Simulation summary

With HSE06 on r2SCAN geometries, we obtain for an In atom (bonded to 5 O; to 6 O without the defect; 2.02 Å from the defect) at an O vacancy (charge +2; the missing O was bonded to 2 In and 1 Zn; nearest metals In at 2.0 Å, In at 2.1 Å, Zn at 2.8 Å, Zn at 3.3 Å and Zn at 3.5 Å) in amorphous In-Zn oxide (In:Zn = 1:1) (remark: such values missed their lab check, which had only other elements; a learned potential made the glass) a ¹¹⁵In quadrupolar coupling constant C_Q of -181 MHz.